Computed values

formula & symmetry & case & functional & remark & quadrupole coupling eQVzz/h of ¹⁷O [MHz] \\
\hline
anatase TiO2 & I41/amd & vacancy of Ti, charge -1, spin 1/2, about Cs symmetry, nucleus: O with 1 O at 1.31 Å and 1 Ti at 2.04 Å, part of the defect and with the most spin & PBEsol on HSE06 geometries & this charge is never the stable one; the state is in doubt; the sign means little, as η is near 1 & 12.2 \\